formula & space group & theory & net spin moment [μB per atom] \\
\hline
La$_{4}$MoSbSe$_{2}$ & P2/m & hybrid DFT (HSE06) & 0.14 \\